DFT results

HSE06 run on amorphous Hf0.5Zr0.5O2 on amorphous SiO2, Zr atom (bonded to 7 O at 2.03 to 2.80 Å; 4.9 Å into the amorphous Hf0.5Zr0.5O2 from the interface) in a stack (remark: one small model of the interface) finished: IAO-derived net atomic charge q(Zr) in the ground state = 1.59 e
HSE06 run on Hf0.5Zr0.5O2/SiO2 on Si(001), Zr atom (bonded to 7 O at 2.03 to 2.36 Å; 3.0 Å into the amorphous Hf0.5Zr0.5O2 from the SiO2/Hf0.5Zr0.5O2 interface nearest the channel's lower face) in a stack (remark: one small model of the interface) finished: IAO-derived net atomic charge q(Zr) in the ground state = 1.63 e